Computed values

[r2SCAN] ThCoGa4 in Cmcm, uniaxially strained by -3% along [001]: strain energy Es = 6.298 meV per atom, uniaxial stress σ (positive in tension) = -3.962 GPa
[MACE-MPA-0 (machine-learned potential)] Ni8GeSi7 in Pm, (100) in-plane biaxial strain of +1%: strain energy Es = 1.776 meV per atom, mean in-plane normal stress in the tension-positive convention = 2.279 GPa
[PBEsol] TiGe2O6 in C2, -1.5% uniaxial strain along [001]: strain energy Es = 0.727 meV per atom, uniaxial stress σ (positive in tension) = -0.787 GPa
[PET-MAD-S 1.6 (machine-learned potential)] kesterite Cu2ZnSnSe4 in I-4, (001) in-plane biaxial strain of +2.4%: strain energy Es = 5.086 meV per atom, mean in-plane normal stress in the tension-positive convention = 1.443 GPa
[MACE-MPA-0 (machine-learned potential)] SnGeSi4N8 in Pm, (001) in-plane biaxial strain of -0.5%: strain energy Es = 0.611 meV per atom, mean in-plane normal stress in the tension-positive convention = -1.632 GPa
[PBEsol] MgZnSn2O6 in R3, -1.2% biaxial strain in the (0001) plane: strain energy Es = 4.117 meV per atom, mean in-plane normal stress in the tension-positive convention = -4.466 GPa
[SevenNet-0 (machine-learned potential)] MgCd2Zn3O6 in C222, shear strain of +4.5% between the [100] and [010] directions: strain energy Es = 4.591 meV per atom, stress in shear = 2.370 GPa
[MACE-MPA-0 (machine-learned potential)] WTiV2Si4 in Pmm2, (100) plane strained biaxially by -2.25%, remaining dimensions unchanged: strain energy Es = 18.03 meV per atom, mean in-plane normal stress in the tension-positive convention = -9.051 GPa
[PBE] Y2GaSn2As in Amm2, -2.4% uniaxial deformation along [100], cell otherwise fixed (remark: doubtful): strain energy Es = 5.631 meV per atom
[MACE-MPA-0 (machine-learned potential)] InGaAl2O6 in Cm, (010) plane strained biaxially by +4.5%, remaining dimensions unchanged: strain energy Es = 45.94 meV per atom, mean in-plane normal stress in the tension-positive convention = 13.06 GPa
[MACE-MPA-0 (machine-learned potential)] Sr2ScTaO6 in C2/c, (001) in-plane biaxial strain of +0.5%: strain energy Es = 0.531 meV per atom, mean in-plane normal stress in the tension-positive convention = 1.258 GPa
[PBEsol] Li8ZrO6 in R-3, shear strain of +5.4% between the [11-20] and [1-100] directions: strain energy Es = 5.084 meV per atom, stress in shear = 3.401 GPa
[PBE] HfZrTi2O8 in I-4, (001) in-plane biaxial strain of +1.5%: strain energy Es = 6.267 meV per atom, mean in-plane normal stress in the tension-positive convention = 6.298 GPa
[r2SCAN] InGa3As4 in P-43m, +1.2% biaxial strain in the (001) plane (remark: doubtful: it includes the strain energy of another functional's geometry): strain energy Es = 0.910 meV per atom
[Stillinger-Weber (force field)] Zn4S3Se in P3m1, (0001) in-plane biaxial strain of +1%: strain energy Es = 1.584 meV per atom, mean in-plane normal stress in the tension-positive convention = 1.242 GPa
[PBE+D3] KAgAlF5 in Pmmm, shear strain of +1.12% between the [001] and [100] directions: strain energy Es = 0.152 meV per atom, stress in shear = 0.231 GPa